Simulation summary

substitutional Al on the Co site at the CSL interface of B20-type CoSi(001) against O-terminated α-quartz SiO2(0001), most stable site, solute coverage 1 atom per 1.54 nm², 8:7 coincidence cell, 0° rotation, SiO2 strained 2.9% and 1.8%
functional: r²SCAN
remark: an idealized interface, with no sites tried inside the SiO2; the partner has distorted; the host has moments that may be an artifact; the interface was relaxed in a higher electronic state
shortest Al-Co distance from the solute: 2.30 Å
shortest Al-Si distance from the solute: 2.63 Å
shortest Al-O distance from the solute: 2.93 Å
Bader charge of the Al solute: 2.02 e
Voronoi volume of the Al solute: 12.8 Å³